{"compound": "Sc2Ti2Mn3Fe5", "space_group": "No. 187", "method": "DFT-r2SCAN", "total magnetic moment per atom [Bohr magnetons per atom]": 0.85}
{"compound": "CoFe4VO8", "space_group": "C2/m", "method": "DFT-r2SCAN", "total magnetic moment per atom [Bohr magnetons per atom]": 0.29}
{"compound": "Sr2La6O11", "space_group": "No. 12", "method": "DFT-r2SCAN", "total magnetic moment per atom [Bohr magnetons per atom]": 0.00}
{"compound": "orthorhombic GeS", "space_group": "Pnma", "method": "DFT-r2SCAN", "total magnetic moment per atom [Bohr magnetons per atom]": 0.00}
{"compound": "NaMnTiCl7", "space_group": "No. 146", "method": "DFT-PBE", "total magnetic moment per atom [Bohr magnetons per atom]": 0.00}
{"compound": "Ba5La2Cr2O11", "space_group": "No. 139", "method": "r²SCAN+U", "total magnetic moment per atom [Bohr magnetons per atom]": 0.00}
{"compound": "Y2GeS4", "space_group": "No. 227", "method": "DFT-r2SCAN", "total magnetic moment per atom [Bohr magnetons per atom]": 0.00}
{"compound": "LiPr2OsO6", "space_group": "No. 14", "method": "DFT-r2SCAN", "remark": "4f moments left out", "total magnetic moment per atom [Bohr magnetons per atom]": 0.00}
{"compound": "LaCuO3", "space_group": "No. 167", "method": "DFT-r2SCAN", "total magnetic moment per atom [Bohr magnetons per atom]": 0.00}
{"compound": "BaCaCo2O5", "space_group": "P4mm", "method": "r²SCAN+U", "total magnetic moment per atom [Bohr magnetons per atom]": 0.13}
{"compound": "BeAlH5", "space_group": "No. 4", "method": "DFT-HSE06", "total magnetic moment per atom [Bohr magnetons per atom]": 0.00}
{"compound": "RbFeSi2O6", "space_group": "P1", "method": "r²SCAN+U", "total magnetic moment per atom [Bohr magnetons per atom]": 0.00}
{"compound": "MnTcOBr4", "space_group": "No. 10", "method": "r²SCAN+U+rVV10", "remark": "the magnetic order is undecided", "total magnetic moment per atom [Bohr magnetons per atom]": 0.59}
{"compound": "antiperovskite Sc3InC", "space_group": "No. 221", "method": "DFT-PBE", "total magnetic moment per atom [Bohr magnetons per atom]": 0.00}
{"compound": "Sr2NiH5", "space_group": "No. 107", "method": "DFT-r2SCAN", "total magnetic moment per atom [Bohr magnetons per atom]": 0.00}
{"compound": "K2CoVO4(OH)", "space_group": "No. 9", "method": "r²SCAN+U", "total magnetic moment per atom [Bohr magnetons per atom]": 0.00}
{"compound": "Zr2Nb2Fe3", "space_group": "P6/mmm", "method": "DFT-r2SCAN", "total magnetic moment per atom [Bohr magnetons per atom]": 0.72}
{"compound": "Li11Ni2N5", "space_group": "No. 1", "method": "DFT-r2SCAN", "total magnetic moment per atom [Bohr magnetons per atom]": 0.00}
{"compound": "Sr2AuGaSi2", "space_group": "Imm2", "method": "DFT-PBE", "total magnetic moment per atom [Bohr magnetons per atom]": 0.00}
{"compound": "molybdenum oxide dibromide (MoOBr2)", "space_group": "No. 71", "method": "r²SCAN+U+rVV10", "total magnetic moment per atom [Bohr magnetons per atom]": 0.00}
{"compound": "ReRuAl2", "space_group": "No. 129", "method": "DFT-r2SCAN", "total magnetic moment per atom [Bohr magnetons per atom]": 0.00}
{"compound": "CsMgSbF6", "space_group": "No. 216", "method": "DFT-HSE06", "total magnetic moment per atom [Bohr magnetons per atom]": 0.00}
{"compound": "Sr3Zn2Ga4", "space_group": "No. 189", "method": "DFT-r2SCAN", "total magnetic moment per atom [Bohr magnetons per atom]": 0.00}
{"compound": "lithium iron dioxide (LiFeO2)", "space_group": "No. 187", "method": "r²SCAN+U", "total magnetic moment per atom [Bohr magnetons per atom]": 0.00}
{"compound": "ScTiFe4", "space_group": "No. 216", "method": "DFT-r2SCAN", "total magnetic moment per atom [Bohr magnetons per atom]": 1.14}
{"compound": "KIr2B", "space_group": "No. 123", "method": "DFT-r2SCAN", "total magnetic moment per atom [Bohr magnetons per atom]": 0.00}
{"compound": "ThPt3", "space_group": "No. 221", "method": "DFT-PBE", "total magnetic moment per atom [Bohr magnetons per atom]": 0.00}
{"compound": "LaMgSb", "space_group": "P4/nmm", "method": "DFT-r2SCAN", "total magnetic moment per atom [Bohr magnetons per atom]": 0.15}
{"compound": "Fe3Pd", "space_group": "No. 127", "method": "DFT-r2SCAN", "total magnetic moment per atom [Bohr magnetons per atom]": 2.28}
{"compound": "yttrium trichloride (YCl3)", "space_group": "No. 176", "method": "r²SCAN+D4", "total magnetic moment per atom [Bohr magnetons per atom]": 0.00}
{"compound": "Na4LiAl2P", "space_group": "No. 187", "method": "LAK", "total magnetic moment per atom [Bohr magnetons per atom]": 0.00}
{"compound": "Al2Cr4S7", "space_group": "No. 1", "method": "DFT-r2SCAN", "total magnetic moment per atom [Bohr magnetons per atom]": 0.00}